Calculated properties

free-standing HfO2 slab (parent phase: polar orthorhombic Pca21, orientation: (110), cation layers: 6), polar axis c, bare by one-shot HSE06 on r2SCAN+rVV10 orbitals and geometries (remark: not checked against measurements) → surface energy per unit area (mean of both faces) 1.66 J/m², ΔE_tot w.r.t. the bulk P21/c phase 700.2 meV per cation, E_rel of the parent crystal (reference: bulk monoclinic P21/c) 71.9 meV per cation
fluorinated bixbyite In2O3(111) with 3.4 F/nm², reaction In* + 3 F* + 2 pyridine(g) → In vacancy + InF3(py)2(g) (py = pyridine) at a top In atom (originally bonded to 3 O and 3 F), 1.78 nm² cell by RPBE//r2SCAN+rVV10 (remark: not checked against measurements) → energy of the overall reaction per atom removed 2.02 eV
InGaZnO4 quenched into the amorphous state at 3 K ps⁻¹, O atom (bonded to 2 In, 1 Ga and 1 Zn; 2.81 Å from the defect) at interstitial H (charge -1; as H on metal; nearest metals In at 1.9 Å, In at 2.0 Å, Ga at 2.7 Å, Ga at 2.8 Å and Zn at 3.0 Å) by LAK on r2SCAN geometries (remark: such values missed their lab check; a learned potential made the glass; usually not the lowest form at this charge; the sign means little, as η is near 1) → ¹⁷O C_Q 2.05 MHz
gaseous Rh(dmae)⁻, quartet, anion of: (2-dimethylaminoethoxo)rhodium by ωB97X-D3(BJ) (remark: a ground state's spin is unsure) → Hirshfeld charge on Rh -0.42 e, Hirshfeld charge on the 2-dimethylaminoethoxo ligand -0.57 e, net Hirshfeld spin population at the Rh site 2.71, Hirshfeld spin population on the 2-dimethylaminoethoxo ligand 0.29
an isolated pair of neutral He and I atoms, lowest electronic state found, relative to the separate atoms by scalar-relativistic r2SCAN (remark: not checked against measurements) → energy relative to the separated atoms at R = 2.4 Å 0.241 eV, energy relative to the separated atoms at R = 2.6 Å 0.119 eV, energy relative to the separated atoms at R = 2.8 Å 0.057 eV, energy relative to the separated atoms at R = 3 Å 0.026 eV
gaseous Ru(C10H18N2P)2(nbd) (C10H18N2P has SMILES CC(C)(C)c1n[n-]c(C(C)(C)C)p1), from the crystal with space group P-1, 2 formula units per primitive cell, an ordered model of a disordered crystal by rev-vdW-DF2 → magnitude of the molecular dipole 3.47 D, average Ru-N bond distance 2.099 Å, average Ru-C bond distance 2.135 Å
Fe interstitial within a freestanding 2H-MoTe2 monolayer by HSE06 → ground-state charge for electron chemical potential at midgap 0.00 e, most positive thermodynamically stable charge 1 e, lowest thermodynamically stable charge state -1 e
Ru(0001), with a quarter layer of O in hcp hollows (2×2), C atom (in C2H6N; bonded to 3 H and N; C-N 1.46 Å) of the adsorbed product of the step SiMe3(NMe2) → SiMe3* + NMe2*, coverage 0.99 per nm² by r2SCAN+rVV10 (remark: the product may have lower forms) → smallest bond length d(C–H) 1.09 Å, distance from C to its farthest bonded H neighbor 1.13 Å, vertical position with respect to the top non-H surface atom prior to adsorption 1.3 Å
orthorhombic V2B3 (Cmcm, no. 63), r2SCAN structure, axes c < a < b by LAK → average Fermi velocity 4.42 ×10⁵ m/s
TiBr2 + Br⁻ channel of DEA to gaseous TiBr3 by CCSD(T)//ωB97X-D3(BJ) (remark: not checked against measurements) → thermodynamic threshold energy at 0 K 0.56 eV
planar-constrained hexagonal h-AlN with 4.17% of the cations replaced by B, clamped to the wurtzite phase's (0001) plane at -2% biaxial strain, one quasi-random Al46B2N48 cell by LDA (remark: not checked against measurements) → a lattice parameter 3.006 Å, lattice constant c 4.570 Å
(Sc,Ta)-codoped Hf0.5Zr0.5O2 in the non-polar Pbcn phase, with Sc on 6.25% and Ta on 6.25% of cation sites, stress-free, one quasi-random Hf14Zr14Sc2Ta2O64 cell by HSE06 on r2SCAN+rVV10 geometries (remark: not checked against measurements) → energy difference from the polar Pca2_1 phase, E − E(Pca2_1) 3.7 meV per formula unit
gaseous Co(CO)2(NO)(CNMe)⁻, doublet, anion of: dicarbonyl(methyl isocyanide)(nitrosyl)cobalt by ωB97X-D3(BJ) → Hirshfeld charge on Co -0.12 e, minimum Hirshfeld charge on a single CO ligand -0.24 e, highest sum of the C and O Hirshfeld charges within one carbonyl ligand -0.22 e, Hirshfeld charge on the nitrosyl ligand -0.39 e, Hirshfeld charge on the methyl isocyanide ligand -0.03 e, net Hirshfeld spin population at the Co site -0.66
the aqueous cleavage of the Si-N bond of Si(OH)3-NHSiF3 (a cluster model of silicon nitride) by HF2⁻, 3 further explicit waters, etchant at 1 mol/L, associative path by ωB97M-V/SMD//B3LYP-D4 (remark: this method missed its lab check) → G(INT3, adduct) − G(separated reactants) at 25 °C 13.3 kJ mol⁻¹, Gibbs free energy change at 25 °C on going from the separated reactants to transition state 4 (breaking of the Si-N bond) 14.6 kJ mol⁻¹, Gibbs free energy change from the separated reactants to the product complex at 25 °C -21.1 kJ mol⁻¹
Mo (Im-3m), Al-N pair (Al on Mo's site and interstitial N), 108-site supercell by r²SCAN (remark: not checked against measurements; the interaction reaches far, so further shells and periodic images may matter) → binding energy E_b in the most energetically favorable arrangement identified (positive values indicate attraction) 0.723 eV
gaseous Hf(SiH3)Cl3⁻, doublet, anion of: trichloro(silyl)hafnium by ωB97X-D3(BJ) → ∠(Cl–Hf–Si)_max 127 °
CH3CH2CH2C adsorbed on Si-terminated C49-TiSi2(021) (axes a < c < b) by r2SCAN+rVV10//rev-vdW-DF2 (remark: the same calculation in rev-vdW-DF2 missed its lab check) → reaction energy of formation from gaseous CH4 and gaseous H2 2.78 eV
amorphous SiO2 with 4.1 F per nm², ligand transfer F* + Hacac → acac* + HF, which hands acac to a top Si atom (originally bonded to 3 O and 1 F), 1.45 nm² cell by rev-vdW-DF2//r2SCAN+rVV10 (remark: not checked against measurements; one patch of a glass that a learned potential made) → ΔE_ads before reaction (negative if bound) -0.57 eV, energy of the separated products relative to the separated reactants 0.55 eV, ΔE from separated reactants to adsorbed products, prior to desorption 0.34 eV, desorption energy (E_des) of the gas-phase product 0.20 eV
gaseous hydridodimethylaluminium (AlHMe2), C atom (bonded to 3 H and Al; one of 2 alike), isolated molecule by r2SCAN ΔSCF on r2SCAN+rVV10 geometries (remark: its lab check passed, but lacked some of these elements) → E_B(C 1s) (E_vac = 0, calibrated to one experimental line) 289.66 eV, C 1s core-level shift with respect to C bound to 4 H atoms in gaseous CH4 -1.18 eV, C 1s CLS in the initial-state approximation, relative to C bonded to 4 H in an isolated CH4 molecule -0.34 eV, screening contribution to the C 1s binding energy shift with respect to C bound to 4 H atoms in gaseous CH4 -0.84 eV
MoSi2 (I4/mmm), Ni on Mo's site at the stacking fault on (110), with a shift of 1/4[1-11] by r²SCAN → net atomic charge of Ni from Bader analysis, site nearest the fault plane -0.21 e, shortest interatomic distance from Ni at the site adjacent to the fault plane (closest site) 2.388 Å, Bader charge of Ni far from the fault -0.16 e, distance between Ni and its closest neighboring atom, far from the fault 2.571 Å, relaxation volume Ω_rel in the bulk-like region distant from the fault -2.6 Å³
wurtzite GaN with 33.3% Ca and 16.7% Ta on the cation sublattice, stress-free, one quasi-random Ga24Ca16Ta8N48 cell by r2SCAN+rVV10 → average effective coordination number of N 3.1, mean bond length around N 1.991 Å
(010)-oriented monoclinic HfO2 between two (001)-oriented TiN electrodes, Hf atom (bonded to 5 O at 2.06 to 2.28 Å, 1 F at 2.10 Å and 1 N at 2.45 Å; bonded to the added F; 2.6 Å into the monoclinic HfO2(010) from the electrode's outer plane) at F on O's site (2.1 Å into the monoclinic HfO2(010) from the electrode's outer plane) in a stack by LAK ΔSCF on r2SCAN geometries (remark: atoms' shifts narrowly missed their lab check; one small model of the interface; the stack has a lower, rebuilt form; includes a wider rearrangement of the stack; atoms move off their sites; without the defect, a final state screened by an electron from the metal, up to 1 eV under the poorly screened one; a final state screened by an electron from the metal, up to 1 eV under the poorly screened one; the frozen core made Hf's shifts 21% too large in test molecules) → XPS binding-energy shift of Hf 4f from the same atom's defect-free value 0.39 eV
4H-silicon carbide, tantalum at an interstitial site (Ta_i), 4H polytype, charge 0, spin 1/2, about C3v symmetry, nucleus: Si with 4 C at 1.86 to 1.88 Å, 4.98 Å from the atom with the most spin, mean of 3 alike by HSE06 (remark: the isotropic part lacks core polarization) → ²⁹Si A-tensor principal component of least magnitude -9.22 MHz, ²⁹Si hyperfine parameter A_2 (principal values ordered by magnitude) -9.25 MHz, ²⁹Si principal hyperfine coupling constant of largest magnitude -10.6 MHz
the gas-phase oxidative addition Ru(CO)3 + HI → RuHI(CO)3 by CCSD(T)//ωB97X-D3(BJ) (remark: the same calculation in ωB97M-V missed its lab check on transition metals' reaction enthalpies) → Δ_rH(298 K) -243.6 kJ mol⁻¹